* bare Rh(111), ordered monolayer of the thiol C12H10S (R-SH → RS* + ½ H2, R = biphenyl-4-yl), 4.02 molecules per nm², 2 per cell: optB88-vdW on rev-vdW-DF2 geometries (remark: not checked against measurements; noisy by about 0.05 eV) work function Φ of the uncoated substrate 5.45 eV
* (111) face of bare nickel, ordered monolayer of the carboxylic acid C11H5F17O2 (R-COOH → RCOO* + ½ H2, R = 1H,1H,2H,2H-perfluorodecyl), 2.4 molecules/nm², 1 per cell: optB88-vdW on rev-vdW-DF2 geometries (remark: not checked against measurements; noisy by about 0.05 eV) work function Φ of the uncoated substrate 5.38 eV
* (111) face of bare platinum, ordered monolayer of the phosphonic acid C11H25O3P (R-PO(OH)2 → RPO3H* + ½ H2, R = undecyl), 5 molecules/nm², 1 per cell: BEEF-vdW on rev-vdW-DF2 geometries (remark: not checked against measurements) work function Φ of the uncoated substrate 5.92 eV
* clean (110) facet of NiAl, ordered monolayer of the thiol C8H18S (R-SH → RS* + ½ H2, R = octyl), 3.46 molecules/nm², 2 per cell: optB88-vdW on rev-vdW-DF2 geometries (remark: not checked against measurements; noisy by about 0.05 eV) work function Φ of the uncoated substrate 4.89 eV
* bare θ-TaN(0001), ending in Ta, ordered monolayer of the amine C4H11N (R-NH2 → RNH2*, R = butyl), 5.38 molecules per nm², 2 per cell: r2SCAN+rVV10 on rev-vdW-DF2 geometries (remark: not checked against measurements) work function Φ of the uncoated substrate 5.24 eV
* (111) face of bare aluminum, ordered monolayer of the alkyne C20H38 (R-C≡CH → RCC* + ½ H2, R = octadecyl), 3.63 molecules/nm², 1 per cell: rev-vdW-DF2 (remark: not checked against measurements) work function Φ of the uncoated substrate 4.28 eV
* β-Mo2N, clean (001) surface, ordered monolayer of the phosphonic acid C4H11O3P (R-PO(OH)2 → RPO3H* + ½ H2, R = butyl), 3.69 molecules/nm², 2 per cell: BEEF-vdW on rev-vdW-DF2 geometries (remark: not checked against measurements; r2SCAN+rVV10's magnetism here may be an artefact) work function Φ of the uncoated substrate 4.06 eV
* (0001) face of bare titanium, ordered monolayer of the carboxylic acid C9H18O2 (R-COOH → RCOO* + ½ H2, R = octyl), 4.49 molecules/nm², 1 per cell: BEEF-vdW on rev-vdW-DF2 geometries (remark: not checked against measurements; r2SCAN+rVV10's magnetism here may be an artefact) work function Φ of the uncoated substrate 4.54 eV
* clean (100) facet of TiC, ordered monolayer of the thiol C12H26S (R-SH → RS* + ½ H2, R = dodecyl), 4.29 molecules/nm², 2 per cell: optB88-vdW on rev-vdW-DF2 geometries (remark: not checked against measurements; noisy by about 0.05 eV) work function Φ of the uncoated substrate 4.70 eV
* (111) face of bare palladium, ordered monolayer of the amine C18H39N (R-NH2 → RNH2*, R = octadecyl), 3.81 molecules/nm², 1 per cell: optB88-vdW on rev-vdW-DF2 geometries (remark: not checked against measurements; r2SCAN+rVV10's magnetism here may be an artefact; noisy by about 0.05 eV) work function Φ of the uncoated substrate 5.59 eV
* bare RuO2(110), ordered monolayer of the phosphonic acid C6H7O3P (R-PO(OH)2 → RPO3H* + H*, R = phenyl, H* on a surface anion), 3.4 molecules per nm², 2 per cell: r2SCAN+rVV10 on rev-vdW-DF2 geometries (remark: not checked against measurements; r2SCAN+rVV10's magnetism here may be an artefact) work function Φ of the uncoated substrate 5.62 eV
* bare Ir(111), ordered monolayer of the amine C4H11N (R-NH2 → RNH2*, R = butyl), 5.24 molecules per nm², 1 per cell: rev-vdW-DF2 (remark: not checked against measurements) work function Φ of the uncoated substrate 5.79 eV
* (110) face of bare tantalum, ordered monolayer of the alkyne C6H10 (R-C≡CH → RCC* + ½ H2, R = butyl), 4.35 molecules/nm², 1 per cell: optB88-vdW on rev-vdW-DF2 geometries (remark: not checked against measurements; noisy by about 0.05 eV) work function Φ of the uncoated substrate 4.99 eV
* bare W(110), ordered monolayer of the thiol C6HF5S (R-SH → RS* + ½ H2, R = pentafluorophenyl), 2.83 molecules per nm², 1 per cell: rev-vdW-DF2 (remark: not checked against measurements) work function Φ of the uncoated substrate 5.08 eV
* bare CoSi2(111), ending in a Si-Co-Si trilayer, ordered monolayer of the carboxylic acid C5H10O2 (R-COOH → RCOO* + ½ H2, R = butyl), 5.47 molecules per nm², 2 per cell: BEEF-vdW on rev-vdW-DF2 geometries (remark: not checked against measurements) work function Φ of the uncoated substrate 5.36 eV
* (110) face of bare molybdenum, ordered monolayer of the carboxylic acid C12H25NO2 (R-COOH → RCOO* + ½ H2, R = 11-aminoundecyl), 4.09 molecules/nm², 2 per cell: optB88-vdW on rev-vdW-DF2 geometries (remark: not checked against measurements; noisy by about 0.05 eV) work function Φ of the uncoated substrate 4.85 eV
* bare Au(111), ordered monolayer of the carboxylic acid C12H24O3 (R-COOH → RCOO* + ½ H2, R = 11-hydroxyundecyl), 5.49 molecules per nm², 2 per cell: optB88-vdW on rev-vdW-DF2 geometries (remark: not checked against measurements; noisy by about 0.05 eV; without the herringbone reconstruction) work function Φ of the uncoated substrate 5.49 eV
* (10-10) face of bare ruthenium, ordered monolayer of the carboxylic acid C5H10O2 (R-COOH → RCOO* + ½ H2, R = butyl), 3.49 molecules/nm², 2 per cell: optB88-vdW on rev-vdW-DF2 geometries (remark: not checked against measurements; noisy by about 0.05 eV) work function Φ of the uncoated substrate 5.04 eV
* clean (100) facet of TiN, ordered monolayer of the phosphonic acid C12H24F3O3P (R-PO(OH)2 → RPO3H* + ½ H2, R = 12,12,12-trifluorododecyl), 4.48 molecules/nm², 2 per cell: optB88-vdW on rev-vdW-DF2 geometries (remark: not checked against measurements; noisy by about 0.05 eV) work function Φ of the uncoated substrate 3.18 eV
* bare Cu(100), ordered monolayer of the carboxylic acid C7H5F9O2 (R-COOH → RCOO* + ½ H2, R = 1H,1H,2H,2H-perfluorohexyl), 2.63 molecules per nm², 1 per cell: optB88-vdW on rev-vdW-DF2 geometries (remark: not checked against measurements; noisy by about 0.05 eV) work function Φ of the uncoated substrate 4.84 eV
* (0001) face of bare rhenium, ordered monolayer of the amine C10H6F17N (R-NH2 → RNH2*, R = 1H,1H,2H,2H-perfluorodecyl), 3.05 molecules/nm², 1 per cell: optB88-vdW on rev-vdW-DF2 geometries (remark: not checked against measurements; noisy by about 0.05 eV) work function Φ of the uncoated substrate 5.25 eV
* clean (110) facet of RuAl, ordered monolayer of the phosphonic acid C6H7O3P (R-PO(OH)2 → RPO3* + H2, R = phenyl), 3.99 molecules/nm², 2 per cell: optB88-vdW on rev-vdW-DF2 geometries (remark: not checked against measurements; r2SCAN+rVV10's magnetism here may be an artefact; noisy by about 0.05 eV) work function Φ of the uncoated substrate 4.92 eV